First-principles data

compound, space group, system, method, result
Al2Ag2Dy, "P4/nmm, #129", -, r2SCAN, bulk modulus K 93 GPa
Sc4H7, "P-43m, #215", -, r2SCAN, magnetic moment 0.00 μB per atom
MgCu2-type Ru2Th, -, -, derived from the RPA on the volume (on r²SCAN's orbitals), volumetric thorium density ρ_Th (RPA) 6.82 g/cm3
Fe3MnZr2, "R-3m, #166", (01-12) surface plane, r2SCAN, γ_surf 2.41 J/m2